Compound; Symmetry; System; Theory; Remark; Vacuum work function [eV]; experimental value
(11-20)-oriented Ga3B2As4Sb surface; R3m; 5.8 Å film; PBE; doubtful; 4.93; -
(001)-oriented rock-salt YO surface; -; 7.2 Å film; PBE; -; 2.70; -
(001)-oriented bcc K surface; -; 15.6 Å film; WC; -; 2.19; K (Im-3m): work function 2.15 eV (mean of literature values)
(110)-oriented CsCl-type ScAg surface; -; 9.7 Å film; PBE; -; 3.60; -
(001)-oriented rock-salt ZrN surface; Fm-3m; 6.9 Å film; optB88-vdW; -; 2.57; ZrN (Fm-3m): work function 3.9 eV
HfSTe; -; 2D sheet; PBEsol; doubtful; 4.77; -
Ge4H; -; sheet, with Cl for the outermost H; PBEsol; -; 5.52; -
PdNiGe2; -; (100) slab, about 9 Å thick (on the ordered crystal's own axes), with Co for the outermost Ni; r2SCAN; -; 4.67; -
nickeline (NiAs); -; (11-20) surface plane, 7.2 Å film; LDA; -; 5.18; -
Ti2S2TeSe; -; 2D sheet; PBEsol; doubtful; 5.16; -
brucite-type H2FeO2; -; 2D sheet, 3 layers; rev-vdW-DF2; -; 2.07; -
ZrSnSe3S; -; sheet; PBEsol; doubtful; 5.85; -
(001)-oriented rock-salt HfC surface; -; 16.3 Å film; PBEsol; -; 4.22; HfC (Fm-3m): work function 3.47 eV (298 K)
(11-20)-oriented WC-type WN surface; -; 4.3 Å film; PBEsol; -; 4.48; WN (phase not stated): work function 5 eV (capacitor top electrode material)
TaWSi4; -; (010) slab, about 8 Å thick ({001} on the underlying tetragonal axes); LDA; -; 4.37; -
Au3CuIn2; -; (110) slab, about 8 Å thick, with Al for the outermost In; LDA; doubtful; 5.03; -